Relaxed structures from a DFT study of Cl on Te's site at the Zn core of the 30° Shockley partial in ZnTe (F-43m)

They can include metastable forms and reference structures, such as a clean host or a free molecule. Learned potentials proposed many of the starting structures, and made any amorphous part.

The defect in the dipole's cell (ClTe287Zn288, charge +1), relaxed in r2SCAN:
576
Lattice="23.1802 -21.2111 1.0321 21.8721 21.2111 -1.1864 0 0 17.2967" pbc="T T T"
Te 11.887 10.083 -0.539
Zn 29.391 11.08 -0.527
Te 29.391 13.699 -0.489
Te 16.928 6.583 -0.384
Te 24.453 6.625 -0.35
Zn 26.925 7.537 -0.413
Te 19.409 10.127 -0.373
Te 26.908 10.167 -0.429
Zn 14.392 10.968 -0.436
Zn 21.906 11.021 -0.372
Te 14.422 13.643 -0.414
Zn 24.419 14.57 -0.379
Zn 24.512 3.988 -0.272
Zn 19.421 7.473 -0.348
Te 21.918 13.668 -0.343
Zn 16.937 14.528 -0.347
Te 24.454 17.21 -0.306
Zn 19.511 18.091 -0.251
Zn 22.229 0.443 -0.079
Zn 29.681 0.497 -0.101
Zn 14.734 0.338 -0.002
Zn 19.903 -3.094 0.103
Zn 27.477 -3.108 0.106
Te 17.433 -3.982 0.167
Te 30.057 -7.507 0.294
Te 32.619 -3.931 0.299
Te 15.013 -7.511 0.351
Zn 32.549 -6.627 0.419
Zn 12.473 -3.08 0.351
Zn 10.018 -6.624 0.589
Te 10 -4.022 0.643
Zn 35.15 -3.133 0.707
Te 40.17 -4.023 0.769
Zn 5.088 -3.09 0.813
Te 42.818 -0.462 0.909
Te 5.176 -0.444 0.932
Te 35.367 -0.448 0.962
Zn 2.732 0.456 1.033
Zn 40.366 0.457 0.97
Te 40.552 3.098 1.183
Zn 5.518 3.963 1.281
Zn 35.695 4.111 1.334
Te 35.681 6.716 1.405
Zn 33.176 0.744 1.543
Zn 8.107 7.446 1.489
Te 10.689 2.965 1.569
Te 33.184 3.298 1.593
Zn 30.654 7.599 1.607
Te 30.653 10.212 1.619
Zn 13.173 3.883 1.725
Te 13.155 6.559 1.684
Te 28.197 6.651 1.738
Te 15.651 10.112 1.738
Zn 25.652 11.051 1.74
Zn 28.154 14.589 1.688
Zn 28.227 4.023 1.803
Te 20.698 6.61 1.822
Zn 15.653 7.444 1.766
Zn 23.182 7.505 1.809
Te 23.163 10.147 1.788
Zn 18.153 10.996 1.788
Te 18.173 13.655 1.816
Te 25.657 13.686 1.771
Zn 20.68 14.548 1.826
Te 18.285 3.071 1.878
Te 25.787 3.087 1.892
Zn 20.761 3.962 1.898
Te 20.726 17.197 1.903
Zn 23.237 18.105 1.872
Zn 11.172 0.291 1.981
Te 23.512 -0.453 2.091
Te 30.973 -0.438 2.095
Zn 18.497 0.43 2.092
Zn 25.967 0.452 2.061
Zn 23.671 -3.096 2.239
Te 16.053 -0.473 2.166
Te 26.153 -18.106 2.287
Zn 21.191 -17.209 2.314
Te 21.19 -3.976 2.266
Te 28.74 -3.973 2.317
Zn 16.168 -3.107 2.333
Te 21.254 -14.565 2.392
Te 28.754 -14.583 2.408
Zn 23.763 -13.683 2.376
Te 23.779 -11.031 2.397
Zn 26.282 -10.163 2.419
Zn 18.789 -10.135 2.432
Te 18.758 -7.5 2.408
Te 26.271 -7.502 2.379
Zn 21.243 -6.619 2.359
Zn 28.769 -6.642 2.437
Zn 31.235 -3.109 2.378
Zn 16.315 -13.638 2.477
Te 31.302 -11.08 2.513
Te 16.295 -11.015 2.511
Zn 13.759 -6.643 2.529
Te 13.718 -4.029 2.481
Zn 33.808 -10.215 2.626
Te 33.829 -7.523 2.582
Zn 11.283 -10.134 2.678
Te 11.27 -7.521 2.723
Zn 36.348 -6.68 2.769
Zn 8.806 -3.102 2.849
Te 36.405 -4.005 2.859
Zn 38.943 -3.127 2.934
Te 6.301 -3.996 2.951
Te 8.859 -0.478 3.084
Te 39.094 -0.465 3.115
Zn 6.437 0.474 3.088
Zn 36.673 0.514 3.146
Zn 44.073 0.453 3.085
Te 1.474 -0.451 3.181
Te 6.776 3.104 3.448
Zn 39.359 4.022 3.359
Te 36.85 3.132 3.468
Zn 9.367 3.906 3.643
Zn 34.431 7.593 3.588
Te 9.354 6.58 3.675
Zn 31.885 4.146 3.77
Te 31.927 6.745 3.752
Zn 11.873 7.423 3.825
Te 11.882 10.113 3.776
Zn 29.392 11.083 3.795
Te 29.392 13.702 3.835
Te 14.511 3.044 3.941
Te 16.934 6.593 3.945
Zn 26.925 7.539 3.901
Te 26.909 10.169 3.891
Zn 14.388 10.983 3.889
Te 14.412 13.657 3.906
Zn 24.419 14.571 3.946
Te 29.49 3.134 3.974
Zn 16.994 3.936 4.024
Zn 24.511 3.986 4.041
Te 24.454 6.624 3.969
Zn 19.426 7.477 3.98
Te 19.411 10.13 3.954
Zn 21.907 11.023 3.954
Te 21.918 13.669 3.983
Zn 16.928 14.531 3.978
Te 24.452 17.211 4.02
Te 22.049 3.082 4.072
Zn 19.504 18.091 4.076
Te 27.238 -0.448 4.247
Zn 22.234 0.443 4.234
Zn 29.66 0.52 4.219
Te 12.356 -0.5 4.31
Te 19.779 -0.456 4.263
Zn 14.79 0.417 4.319
Te 24.937 -3.977 4.427
Zn 19.906 -3.096 4.416
Zn 27.419 -3.097 4.441
Te 22.404 -18.11 4.467
Zn 24.927 -17.219 4.457
Te 24.999 -14.566 4.534
Te 22.502 -7.502 4.527
Zn 24.991 -6.629 4.525
Te 17.441 -3.991 4.492
Te 17.524 -14.556 4.625
Zn 20.027 -13.67 4.562
Zn 27.519 -13.706 4.572
Te 20.029 -11.029 4.589
Te 27.539 -11.04 4.586
Zn 22.526 -10.151 4.558
Te 30.058 -7.509 4.608
Zn 17.497 -6.623 4.574
Te 32.587 -3.919 4.581
Zn 12.458 -3.108 4.635
Zn 30.053 -10.195 4.665
Zn 15.043 -10.141 4.687
Te 15.018 -7.52 4.68
Zn 32.558 -6.619 4.708
Te 12.542 -11.004 4.821
Zn 10.023 -6.64 4.908
Te 10.004 -4.03 4.981
Zn 35.122 -3.133 5.004
Te 40.16 -4.02 5.094
Zn 5.088 -3.092 5.132
Te 42.816 -0.463 5.236
Te 5.182 -0.445 5.241
Te 35.358 -0.447 5.279
Zn 40.364 0.456 5.291
Zn 10.044 0.293 5.407
Zn 2.737 0.456 5.351
Te 40.55 3.097 5.506
Zn 5.534 3.959 5.622
Zn 35.693 4.112 5.654
Te 35.68 6.717 5.728
Te 10.588 2.959 5.812
Zn 8.117 7.428 5.845
Zn 33.168 0.747 5.855
Te 33.181 3.301 5.913
Zn 30.655 7.605 5.928
Te 30.654 10.218 5.942
Te 13.129 6.514 6.005
Zn 28.146 14.582 6.014
Zn 13.135 3.805 6.057
Zn 28.212 4.049 6.117
Te 20.704 6.607 6.147
Te 28.192 6.671 6.06
Zn 15.627 7.424 6.092
Zn 23.187 7.501 6.132
Te 15.639 10.1 6.06
Te 23.164 10.142 6.112
Zn 18.143 10.991 6.113
Zn 25.652 11.043 6.064
Te 18.166 13.652 6.14
Te 25.654 13.677 6.095
Te 18.296 3.069 6.207
Te 25.778 3.097 6.215
Zn 20.77 3.96 6.224
Zn 20.675 14.546 6.151
Te 20.716 17.197 6.232
Zn 23.233 18.104 6.199
Te 23.497 -0.449 6.417
Te 30.961 -0.429 6.411
Zn 18.507 0.426 6.409
Zn 25.948 0.462 6.379
Te 16.061 -0.468 6.482
Te 26.162 -18.107 6.612
Zn 21.188 -17.21 6.638
Te 21.165 -3.98 6.593
Te 28.72 -3.968 6.635
Zn 16.161 -3.106 6.644
Zn 23.634 -3.093 6.559
Te 21.252 -14.566 6.715
Te 28.759 -14.588 6.739
Zn 23.76 -13.685 6.698
Te 23.775 -11.032 6.72
Zn 26.278 -10.165 6.737
Te 18.754 -7.503 6.737
Te 26.262 -7.504 6.698
Zn 21.238 -6.623 6.684
Zn 28.755 -6.639 6.73
Zn 31.22 -3.107 6.651
Zn 16.314 -13.641 6.802
Te 31.304 -11.091 6.842
Te 16.294 -11.018 6.838
Zn 18.787 -10.138 6.757
Zn 13.758 -6.625 6.843
Te 13.707 -4.012 6.798
Zn 33.802 -10.206 6.946
Te 33.818 -7.511 6.898
Zn 11.284 -10.128 7.002
Te 11.271 -7.514 7.051
Zn 36.34 -6.674 7.09
Te 36.379 -3.997 7.177
Zn 8.767 -3.063 7.153
Te 6.285 -4.008 7.274
Zn 38.926 -3.128 7.256
Te 39.089 -0.466 7.436
Zn 6.476 0.386 7.409
Zn 44.076 0.45 7.409
Te 1.481 -0.452 7.503
Te 8.871 -0.51 7.546
Zn 36.672 0.519 7.451
Zn 39.359 4.02 7.683
Te 6.762 3.051 7.784
Te 36.848 3.134 7.79
Zn 34.434 7.595 7.911
Zn 9.354 3.773 7.989
Te 9.362 6.501 8.016
Zn 31.887 4.155 8.088
Te 31.927 6.752 8.075
Zn 11.862 7.408 8.14
Te 11.878 10.103 8.088
Zn 29.392 11.082 8.121
Zn 26.926 7.539 8.233
Te 26.909 10.169 8.219
Zn 14.385 10.981 8.21
Te 14.405 13.659 8.228
Te 29.392 13.7 8.158
Te 14.495 3.005 8.267
Te 29.478 3.172 8.288
Zn 16.969 3.922 8.337
Te 16.93 6.583 8.263
Te 24.455 6.625 8.297
Zn 19.424 7.471 8.299
Te 19.411 10.125 8.275
Zn 21.908 11.019 8.276
Te 21.92 13.666 8.304
Zn 16.924 14.534 8.3
Zn 24.42 14.568 8.269
Te 24.455 17.209 8.343
Te 22.051 3.081 8.402
Zn 24.513 3.988 8.371
Zn 19.484 18.09 8.403
Te 12.34 -0.552 8.501
Zn 29.623 0.571 8.491
Te 19.772 -0.455 8.594
Te 27.222 -0.443 8.563
Zn 14.737 0.338 8.647
Zn 22.228 0.442 8.566
Te 24.898 -3.983 8.743
Zn 27.357 -3.095 8.729
Te 22.402 -18.112 8.79
Zn 24.925 -17.222 8.776
Zn 24.99 -6.637 8.848
Te 17.432 -3.983 8.817
Zn 19.901 -3.095 8.752
Te 24.994 -14.568 8.856
Zn 20.028 -13.672 8.886
Zn 27.511 -13.706 8.892
Te 20.029 -11.031 8.914
Te 27.532 -11.039 8.907
Zn 22.525 -10.155 8.882
Te 22.5 -7.507 8.852
Te 30.041 -7.516 8.91
Zn 17.493 -6.617 8.9
Te 32.594 -3.924 8.882
Te 17.525 -14.558 8.95
Zn 30.046 -10.203 8.979
Zn 15.043 -10.133 9.01
Te 15.012 -7.512 9.001
Zn 32.523 -6.635 9.014
Zn 12.476 -3.08 9
Te 12.543 -11.002 9.145
Zn 10.019 -6.624 9.237
Te 10.003 -4.022 9.291
Zn 35.134 -3.107 9.336
Te 40.129 -4.017 9.427
Zn 5.089 -3.091 9.461
Te 42.81 -0.464 9.558
Te 5.175 -0.444 9.58
Te 35.375 -0.438 9.603
Zn 40.358 0.455 9.614
Zn 2.731 0.454 9.681
Te 40.548 3.096 9.831
Zn 5.518 3.962 9.93
Zn 35.695 4.114 9.978
Zn 33.19 0.761 10.134
Te 35.681 6.718 10.052
Zn 8.108 7.444 10.136
Te 10.69 2.966 10.216
Te 33.179 3.31 10.235
Te 13.154 6.564 10.326
Zn 30.655 7.602 10.255
Te 30.653 10.215 10.268
Zn 28.155 14.588 10.336
Zn 13.173 3.886 10.37
Te 28.195 6.663 10.393
Zn 15.653 7.444 10.411
Te 15.65 10.113 10.378
Te 23.164 10.145 10.436
Zn 18.154 10.997 10.433
Zn 25.654 11.049 10.389
Te 25.659 13.684 10.419
Zn 30.869 -2.893 10.45
Te 18.288 3.07 10.527
Te 25.782 3.096 10.546
Zn 20.764 3.96 10.548
Zn 28.219 4.038 10.462
Te 20.701 6.608 10.471
Zn 23.185 7.503 10.458
Te 18.173 13.655 10.456
Zn 20.681 14.547 10.471
Te 20.721 17.196 10.545
Zn 23.234 18.105 10.518
Zn 11.173 0.292 10.629
Te 23.504 -0.45 10.747
Te 30.928 -0.317 10.707
Zn 18.5 0.429 10.743
Zn 25.952 0.464 10.708
Te 16.055 -0.474 10.815
Te 26.153 -18.107 10.936
Te 21.178 -3.978 10.925
Te 28.621 -3.995 10.946
Zn 23.653 -3.092 10.909
Zn 21.188 -17.212 10.963
Te 21.252 -14.567 11.04
Zn 23.761 -13.687 11.023
Te 23.775 -11.034 11.046
Te 26.263 -7.508 11.028
Zn 28.766 -6.678 11.039
Zn 21.242 -6.621 11.011
Zn 16.17 -3.107 10.984
Te 28.754 -14.583 11.056
Zn 16.316 -13.638 11.125
Zn 26.277 -10.172 11.063
Zn 18.789 -10.136 11.081
Te 18.757 -7.501 11.059
Te 13.72 -4.028 11.13
Te 31.3 -11.078 11.158
Te 16.295 -11.015 11.16
Te 33.833 -7.505 11.196
Zn 13.76 -6.642 11.178
Zn 33.812 -10.226 11.261
Zn 11.284 -10.133 11.327
Te 11.27 -7.52 11.372
Zn 36.364 -6.668 11.425
Te 36.315 -3.994 11.536
Zn 8.807 -3.101 11.496
Te 6.303 -3.997 11.598
Zn 38.89 -3.129 11.597
Te 8.86 -0.478 11.731
Zn 6.438 0.473 11.735
Zn 44.069 0.452 11.732
Te 1.471 -0.451 11.828
Te 39.087 -0.468 11.764
Zn 36.673 0.518 11.799
Zn 39.358 4.022 12.007
Te 6.777 3.103 12.096
Te 36.845 3.134 12.117
Zn 34.434 7.593 12.237
Zn 9.367 3.904 12.291
Te 9.353 6.579 12.323
Zn 31.888 4.149 12.423
Te 31.928 6.746 12.401
Te 11.882 10.111 12.418
Zn 29.392 11.082 12.445
Zn 11.874 7.417 12.47
Te 26.909 10.169 12.544
Zn 14.393 10.972 12.534
Te 14.425 13.649 12.547
Te 29.391 13.701 12.484
Te 14.51 3.044 12.587
Te 29.491 3.14 12.632
Te 16.933 6.592 12.591
Te 24.454 6.626 12.622
Zn 19.426 7.476 12.627
Zn 26.926 7.539 12.56
Te 19.411 10.129 12.599
Zn 21.908 11.022 12.601
Te 21.92 13.668 12.627
Zn 16.942 14.531 12.622
Zn 24.42 14.57 12.592
Te 22.05 3.083 12.726
Zn 16.994 3.935 12.671
Zn 24.512 3.988 12.701
Te 24.454 17.211 12.663
Zn 19.504 18.092 12.717
Te 19.78 -0.455 12.917
Te 27.229 -0.44 12.902
Zn 22.235 0.445 12.895
Zn 29.638 0.532 12.917
Te 12.356 -0.501 12.958
Zn 14.79 0.417 12.966
Te 22.402 -18.111 13.115
Zn 24.926 -17.222 13.105
Te 17.442 -3.99 13.146
Te 24.949 -3.973 13.089
Zn 19.908 -3.095 13.079
Zn 27.423 -3.073 13.142
Te 24.997 -14.568 13.182
Zn 20.028 -13.669 13.21
Zn 27.517 -13.715 13.221
Te 20.032 -11.027 13.238
Te 27.53 -11.046 13.236
Zn 22.529 -10.149 13.208
Te 22.509 -7.499 13.177
Zn 17.498 -6.622 13.225
Zn 24.999 -6.627 13.184
Te 17.525 -14.556 13.274
Zn 30.044 -10.225 13.315
Zn 15.044 -10.14 13.336
Te 15.018 -7.519 13.33
Te 30.023 -7.515 13.261
Zn 12.457 -3.109 13.283
Zn 32.576 -7.091 13.407
Te 12.543 -11.004 13.47
Zn 10.022 -6.64 13.557
Te 10.003 -4.031 13.63
Cl 32.82 -3.803 13.616
Te 40.157 -4.021 13.732
Zn 35.146 -3.127 13.748
Zn 5.089 -3.092 13.778
Te 42.813 -0.462 13.884
Te 5.182 -0.446 13.887
Te 35.361 -0.449 13.936
Zn 40.362 0.457 13.942
Zn 2.737 0.455 13.997
Zn 10.043 0.291 14.054
Te 40.549 3.098 14.154
Zn 5.533 3.956 14.27
Zn 35.7 4.116 14.308
Te 35.683 6.72 14.378
Zn 33.184 0.764 14.512
Te 10.587 2.957 14.459
Zn 8.115 7.422 14.496
Te 33.186 3.311 14.566
Zn 30.656 7.601 14.581
Te 30.654 10.214 14.592
Zn 13.135 3.802 14.704
Te 13.128 6.51 14.652
Te 28.195 6.66 14.717
Zn 15.627 7.419 14.738
Te 15.642 10.095 14.705
Zn 25.651 11.045 14.714
Te 25.652 13.678 14.744
Zn 28.145 14.582 14.664
Zn 28.223 4.035 14.792
Te 20.702 6.609 14.796
Zn 23.185 7.503 14.783
Te 23.162 10.144 14.761
Zn 18.146 10.988 14.758
Te 18.172 13.649 14.784
Zn 20.68 14.546 14.797
Zn 23.239 18.105 14.842
Te 18.294 3.071 14.856
Te 25.784 3.095 14.871
Zn 20.768 3.963 14.874
Te 20.725 17.197 14.869
Te 31.001 -0.456 15.047
Te 16.059 -0.467 15.131
Te 23.506 -0.45 15.074
Zn 18.505 0.428 15.059
Zn 25.957 0.463 15.055
Te 21.185 -3.976 15.25
Zn 23.66 -3.094 15.236
Te 26.161 -18.108 15.259
Zn 21.188 -17.208 15.286
Zn 23.762 -13.681 15.347
Zn 21.245 -6.619 15.336
Te 28.836 -3.966 15.258
Zn 16.158 -3.105 15.294
Te 21.254 -14.563 15.363
Te 28.758 -14.59 15.389
Te 23.781 -11.027 15.369
Zn 26.284 -10.16 15.393
Zn 18.791 -10.134 15.407
Te 18.76 -7.499 15.385
Te 26.281 -7.495 15.352
Zn 28.775 -6.633 15.431
Te 13.705 -4.012 15.446
Zn 31.355 -3.101 15.394
Zn 16.318 -13.638 15.452
Te 31.303 -11.094 15.496
Te 16.298 -11.015 15.487
Zn 13.757 -6.625 15.492
Zn 33.818 -10.26 15.617
Te 33.86 -7.555 15.612
Zn 11.283 -10.129 15.651
Te 11.27 -7.515 15.699
Zn 36.39 -6.686 15.74
Zn 8.766 -3.064 15.801
Te 6.284 -4.008 15.922
Te 36.422 -4.015 15.856
Zn 38.961 -3.123 15.908
Te 39.094 -0.463 16.089
Zn 6.475 0.384 16.057
Zn 36.672 0.513 16.126
Zn 44.079 0.453 16.056
Te 1.483 -0.451 16.151
Te 8.869 -0.511 16.194
Zn 39.361 4.021 16.332
Te 6.761 3.049 16.433
Te 36.85 3.131 16.442
Zn 9.353 3.769 16.637
Zn 34.433 7.593 16.562
Te 9.361 6.496 16.666
Te 31.927 6.744 16.726
Zn 31.886 4.146 16.751
Zn 11.864 7.393 16.794
Te 14.493 3.005 16.915
Te 29.499 3.115 16.945
Zn 16.966 3.922 16.986
Te 12.337 -0.553 17.149
Te 22.05 3.083 17.051
Te 19.772 -0.453 17.242
Te 27.255 -0.458 17.216
Te 22.403 -18.11 17.437
Zn 24.926 -17.22 17.424
Te 24.979 -3.974 17.393
Te 24.996 -14.565 17.505
Zn 20.03 -13.669 17.535
Zn 27.513 -13.702 17.542
Zn 22.531 -10.148 17.532
Te 22.512 -7.499 17.5
Zn 17.493 -6.616 17.547
Zn 25.002 -6.626 17.504
Te 17.527 -14.557 17.599
Te 20.034 -11.027 17.562
Te 27.537 -11.036 17.559
Zn 30.05 -10.192 17.638
Zn 15.043 -10.133 17.658
Te 12.543 -11.004 17.793
